Crystal; Space group; System; Theory; Remark; Result
Sc3Si2; P4/mbm; -; HSE06; -; density of states within about 0.4 eV of the Fermi level 0.605 states/eV per atom
Zr3SnTe8; P63mc; -; r²SCAN; -; density of states within about 0.4 eV of the Fermi level 0.333 states/eV per atom
Al3CuCo3Ru; P4mm; Ga atom occupying an Al lattice site (Ga_Al) (next to 8 Al, 4 Co, 1 Cu and 1 Ru), 1/12 substitution; PBEsol; -; "density of states within about 0.4 eV of the Fermi level 0.720 states/eV per atom; spin polarisation near the Fermi level -36.26 %; net spin moment of the cell 12.56 μB; largest spin moment on one atom 1.654 μB"
Al2Cu3Ag2; R3m; -; r²SCAN+D3(BJ); -; density of states within about 0.4 eV of the Fermi level 0.290 states/eV per atom
ThSi2-type YSi2; I41/amd; -; r²SCAN; -; density of states within about 0.4 eV of the Fermi level 0.409 states/eV per atom
RhTiAs; P31m; W atom occupying a Ti lattice site (W_Ti), 1/9 substitution; r²SCAN; -; density of states within about 0.4 eV of the Fermi level 0.558 states/eV per atom
ZnAuGe; F-43m; Mg atom occupying a Zn lattice site (Mg_Zn), 1/8 substitution; HSE06; -; density of states within about 0.4 eV of the Fermi level 0.247 states/eV per atom
SnAlZn2Ca; F222; -; HSE06; doubtful; density of states within about 0.4 eV of the Fermi level 0.214 states/eV per atom
BiPt14Si20; Pm; middle pair; r²SCAN; -; density of states within about 0.4 eV of the Fermi level 0.284 states/eV per atom
Ta3HfC4; I4/mmm; vanadium atom occupying a Ta lattice site (site 1 of 2), 1/12 substitution; r²SCAN; -; density of states within about 0.4 eV of the Fermi level 0.291 states/eV per atom
Al3Ga3N4P2; P3m1; C atom occupying a N lattice site (C_N) (site 3 of 4), 1/12 substitution; PBEsol; -; density of states within about 0.4 eV of the Fermi level 0.060 states/eV per atom
TaGe2; P3_212; Co atom occupying a Ge lattice site (Co_Ge), 1/18 substitution; PBEsol; -; "density of states within about 0.4 eV of the Fermi level 0.406 states/eV per atom; spin polarisation near the Fermi level -8.77 %; net spin moment of the cell 0.639 μB; largest spin moment on one atom 0.566 μB"
NbHf3CN2; I4mm; W atom occupying a Hf lattice site (W_Hf) (4-fold site), 1/15 substitution; r²SCAN; -; density of states within about 0.4 eV of the Fermi level 0.383 states/eV per atom
Al2Zr2Si2C5; R-3m; neutral Al antisite on the Zr site (Al_Zr), supercell of 33 atoms; TASK; -; density of states within about 0.4 eV of the Fermi level 0.088 states/eV per atom
W3MoGeSi7; Imm2; -; vdW-DF3-opt2; -; density of states within about 0.4 eV of the Fermi level 0.141 states/eV per atom
Au2RhY; P4/mmm; Hf atom occupying an Y lattice site (Hf_Y), 1/8 substitution; MVS; -; density of states within about 0.4 eV of the Fermi level 0.252 states/eV per atom
Ga6Y2La; P-31m; Al atom occupying a Ga lattice site (Al_Ga), 1/18 substitution; PBEsol; -; density of states within about 0.4 eV of the Fermi level 0.489 states/eV per atom
Ga6Pt4Ca; P-6m2; Pd atom occupying a Pt lattice site (Pd_Pt) (10-fold site), 1/12 substitution; r²SCAN+rVV10; -; density of states within about 0.4 eV of the Fermi level 0.353 states/eV per atom
Ga8As3Sb5; P1; -; r²SCAN; -; density of states within about 0.4 eV of the Fermi level 0.036 states/eV per atom
Sn2Ir; Fm-3m; -; LDA; -; density of states within about 0.4 eV of the Fermi level 0.458 states/eV per atom
ReWNb2Se8; Pmm2; Te atom occupying a Se lattice site (Te_Se) (site 3 of 4), 1/16 substitution; r²SCAN+D3(BJ); doubtful: the cells may differ in a second way, such as a distortion that only some of them made, so their differences needn't come from the stated change; "density of states within about 0.4 eV of the Fermi level 0.340 states/eV per atom; net spin moment of the cell 3.083 μB; largest spin moment on one atom 0.535 μB"
IrFe3Sc2; R-3m; neutral Fe antisite on the Sc site (Fe_Sc), supercell of 24 atoms; HSE06; -; "density of states within about 0.4 eV of the Fermi level 0.306 states/eV per atom; spin polarisation near the Fermi level -8.32 %; net spin moment of the cell 33.44 μB; largest spin moment on one atom 3.411 μB"
Nb2ZrHfN4; C2/m; F atom occupying a N lattice site (F_N) (next to 2 Hf, 3 Nb and 1 Zr), 12.5% F-doped; r²SCAN+D3(BJ)+SOC; -; density of states within about 0.4 eV of the Fermi level 0.307 states/eV per atom
PdIn; Pm-3m; Sb substituting for Pd, 1 in 16; HSE06; -; density of states within about 0.4 eV of the Fermi level 0.269 states/eV per atom
La6IrRhO14; C2/m; -; PBEsol; doubtful; "density of states within about 0.4 eV of the Fermi level 0.413 states/eV per atom; spin polarisation near the Fermi level 3.92 %; shear modulus (Hill average) 58.07 GPa; Young's modulus (Hill average) 150.2 GPa; highest zone-centre vibration of the computed cell 635.1 cm⁻¹; largest spin moment on one atom 0.972 μB"
Ni2FeMgC; P4/mmm; -; WC; -; "density of states within about 0.4 eV of the Fermi level 0.737 states/eV per atom; spin polarisation near the Fermi level -8.18 %; largest spin moment on one atom 0.398 μB"
Ni8LaCa3; R3m; neutral Ni-site vacancy (V_Ni) (site 1 of 4), supercell of 36 atoms; PBEsol; -; density of states within about 0.4 eV of the Fermi level 0.774 states/eV per atom
Ga2MnTiY2B; Cm; -; PBEsol; -; "density of states within about 0.4 eV of the Fermi level 0.850 states/eV per atom; spin polarisation near the Fermi level -15.90 %; shear modulus (Hill average) 41.30 GPa; Young's modulus (Hill average) 108.4 GPa; highest zone-centre vibration of the computed cell 618.0 cm⁻¹; largest spin moment on one atom 1.091 μB"
Mg2Ni3As; R-3m; -; r²SCAN+rVV10; -; density of states within about 0.4 eV of the Fermi level 0.470 states/eV per atom
FeTiP; P-62m; -; r²SCAN; -; density of states within about 0.4 eV of the Fermi level 0.659 states/eV per atom
Nb2Mo2S3Se5; P3m1; -; r²SCAN+SOC; -; density of states within about 0.4 eV of the Fermi level 0.408 states/eV per atom
TaCa3O6; R-3; neutral O self-interstitial (O_i), supercell of 40 atoms; HSEsol; -; density of states within about 0.4 eV of the Fermi level 0.386 states/eV per atom